First-principles data

| formula | space group | system | functional | net spin moment of the cell [μB] | largest spin moment on one atom [μB] |
|---|---|---|---|---|---|
| Li3Cl2Br | P3m1 | S substituting for Br (site 2 of 2), 1 in 8 | GGA-PBE | 1 | 0.409 |